Crystal, Symmetry, Method, Formation energy from the elements [eV per atom]
BePb₃S₃Se, "Pmmm, No. 47", DFT-PBEsol, -0.35
Mg₂ZnO₃, "P-3m1, No. 164", DFT-PBEsol, -2.35